Computed values

PBEsol predicts that Al4AsP3S8Se8 [#5] has an E_f of -0.43 eV atom⁻¹.
r2SCAN gives Ti2Co2SiGe [#6] (Pm-type order, 42% pairs of dissimilar atoms) an E_f of -0.67 eV atom⁻¹.
r2SCAN gives AgCo2GaTe4 [#121] (remark: not the ground state; doubtful) an E_f of 0.02 eV atom⁻¹.
r2SCAN gives Ba2HgAs2 [#36] an E_f of -1.09 eV atom⁻¹.